A niobium–silicon defect pair (Nb(Hf)–Si(Hf)) in m-hafnium oxide (charge -1, spin 1, about C1 symmetry, nucleus: Nb with 7 O at 2.10 to 2.31 Å, part of the defect and with the most spin) was studied in PBEsol on HSE06 geometries (remark: transition-metal guests' couplings missed their lab check; much of the isotropic part may be the PAW potential's error; the PAW potential put a test molecule's isotropic part far off; the orbital term is left out, and may be large), where its isotropic hyperfine parameter a(⁹³Nb) equals -121 MHz.